DFT results

## ordered NiCl$_{1.5}$Br$_{0.5}$ (C2/m, no. 12), +2% biaxial strain in the (001) plane
rev-vdW-DF2 results
hole conductivity effective mass (directional harmonic mean): 1.119 m_e
largest atomic spin magnetic moment: 1.432 μB
strain-induced change in total energy: 5.009 meV/atom
direction-averaged in-plane stress σ$_{ip}$ (positive for tension): 2.130 GPa

## K$_{2}$Zn$_{6}$O$_{7}$ (P4$_{2}$/mnm, no. 136)
mBJ results
remark: doubtful
hole conductivity effective mass (directional harmonic mean): 2.069 m_e

## Ge$_{2}$SnN$_{4}$ (R3m, no. 160)
PBEsol results
remark: doubtful
hole conductivity effective mass (directional harmonic mean): 0.867 m_e

## HfZrO4 (Pc), -1.5% biaxial strain in the (001) plane
PBE results
remark: doubtful
hole conductivity effective mass (directional harmonic mean): 2.801 m_e

## ordered CsPbCl$_{1.5}$Br$_{1.5}$ (P$\bar{4}$m2, no. 115)
PBE results
hole conductivity effective mass (directional harmonic mean): 0.201 m_e

## La$_{2}$YAlO$_{6}$ (Pm, no. 6)
MS2 results
remark: doubtful
hole conductivity effective mass (directional harmonic mean): 2.542 m_e

## SiO$_{2}$ (C2, no. 5), +1.5% biaxial strain in the (001) plane
GLLB-SC results
remark: doubtful
hole conductivity effective mass (directional harmonic mean): 5.675 m_e

## MnI$_{2}$ (C2/m, no. 12), -1.6% uniaxial strain along [010]
rev-vdW-DF2 results
hole conductivity effective mass (directional harmonic mean): 0.633 m_e
largest atomic spin magnetic moment: 4.289 μB
strain-induced change in total energy: 1.234 meV/atom
uniaxial stress (tension positive): -0.752 GPa
experiment: unstrained MnI2 (hexagonal, P-3m1): ordered moment 4.6 μB (for Mn, neutron diffraction)

## HfGeO4 (I41/a), at 20 GPa
LAK results
remark: doubtful
hole conductivity effective mass (directional harmonic mean): 3.735 m_e

## ordered Si$_{0.5}$Ge$_{0.5}$ (P2$_{1}$/m, no. 11), +1.2% biaxial strain in the (001) plane
GFN1-xTB (tight binding) results
remark: doubtful: the gap is so narrow that the bands may be inverted
hole conductivity effective mass (directional harmonic mean): 0.173 m_e

## Sc$_{2}$In$_{2}$AlBN$_{6}$ (Cm, no. 8)
LDA results
hole conductivity effective mass (directional harmonic mean): 1.268 m_e

## BaSnZr$_{2}$O$_{6}$ (I$\bar{4}$2m, no. 121)
PBEsol results
remark: doubtful
hole conductivity effective mass (directional harmonic mean): 1.226 m_e

## AlBiO4 (P3221)
PBEsol results
remark: doubtful
hole conductivity effective mass (directional harmonic mean): 7.405 m_e

## PbGeO$_{2}$ (P4/nmm, no. 129)
LDA results
hole conductivity effective mass (directional harmonic mean): 1.256 m_e

## Sc$_{4}$N$_{3}$F$_{3}$ (C2, no. 5), +2% uniaxial strain along [100]
PBEsol results
hole conductivity effective mass (directional harmonic mean): 2.066 m_e
strain-induced change in total energy: 1.279 meV/atom
uniaxial stress (tension positive): 1.597 GPa

## RbPbI$_{2}$Br (P4/mmm, no. 123), at 1 GPa
PBE results
hole conductivity effective mass (directional harmonic mean): 0.131 m_e

## YSc$_{2}$In$_{2}$N$_{5}$ (Cm, no. 8), +2% biaxial strain in the (001) plane, other dimensions held
PBEsol results
hole conductivity effective mass (directional harmonic mean): 0.722 m_e
strain-induced change in total energy: 12.74 meV/atom
direction-averaged in-plane stress σ$_{ip}$ (positive for tension): 8.067 GPa

## HfS$_{2}$ (Fd$\bar{3}$m, no. 227), +2% biaxial strain in the (111) plane, other dimensions held
PBE results
hole conductivity effective mass (directional harmonic mean): 0.525 m_e
strain-induced change in total energy: 5.868 meV/atom
direction-averaged in-plane stress σ$_{ip}$ (positive for tension): 2.056 GPa

## Sn$_{5}$O$_{6}$ (P2$_{1}$/c, no. 14), +2.4% uniaxial strain along [001]
rev-vdW-DF2 results
hole conductivity effective mass (directional harmonic mean): 0.807 m_e
strain-induced change in total energy: 1.876 meV/atom
uniaxial stress (tension positive): 1.527 GPa

## SrMg2Sb2 (P-3m1)
SCAN results
hole conductivity effective mass (directional harmonic mean): 0.251 m_e

## NaLiTaVO6 (R3), +2.4% biaxial strain in the (11-20) plane, other dimensions held
PBE results
hole conductivity effective mass (directional harmonic mean): 2.409 m_e

## AgNO$_{3}$ (R3m, no. 160)
WC results
hole conductivity effective mass (directional harmonic mean): 2.086 m_e

## Zr$_{2}$Sn$_{3}$S$_{5}$Se$_{5}$ (P3m1, no. 156)
RPBE results
hole conductivity effective mass (directional harmonic mean): 0.348 m_e

## MgGaAlO$_{4}$ (Imma, no. 74), -2% biaxial strain in the (001) plane
PBE results
remark: doubtful
hole conductivity effective mass (directional harmonic mean): 1.964 m_e